At the DFT (PBEsol) level, PbLaScO4 [I4mm, no. 107] ([001] axis strained uniaxially by +1.5%) shows a lattice constant a of 3.890 Å, a lattice constant c of 13.49 Å, a density of 7.402 g/cm³, a mean distance to the nearest neighbour of 2.131 Å, a shortest distance from Pb to its first shell of neighbours of 2.148 Å and a longest distance from Pb to its first shell of neighbours of 2.148 Å.